Computed values

r²SCAN (VASP) gives substitutional Mg solute on the Ag site at a coherent (111) twin boundary in Ag (elemental silver) [#225] (remark: this method missed its lab check) a change in fault energy per 1% of sites, estimated for a dilute random solid solution of -0.5 mJ/m².
r²SCAN (VASP) predicts that N on As's site at the coherent twin boundary on (111) in BAs [F-43m] (a rotation twin, charge 0) (remark: not checked against measurements; no larger than its uncertainty) has a change in the fault energy per 1% of sites (of the As sites, estimated for a dilute random solution) of -0.3 mJ/m².